[PBEsol] F hopping along the Ir/TiN coincidence interface (Ir(111) ∥ TiN(111), Ti-terminated), 16:13 supercell match, relative rotation 13.9°, with the strain (0.8% and 0.8%) applied to TiN (remark: the same calculation in r2SCAN missed its lab check; an idealized interface): energy of F in the substitutional position above its ground-state configuration there = 0.23 eV, energy of the F interstitial relative to the lowest-energy F configuration there = 0.00 eV
[PBEsol] F diffusion along the coincidence interface of W(001) with TiN(001), 8:9 supercell match, relative rotation 45°, with the strain (-0.2% and -0.2%) applied to TiN (remark: the same calculation in r2SCAN missed its lab check; an idealized interface): energy of F in the substitutional position above its ground-state configuration there = 0.15 eV, relative stability of the F_W–V_W pair (energy above the most stable F state there) = 0.92 eV, energy of the F interstitial relative to the lowest-energy F configuration there = 0.00 eV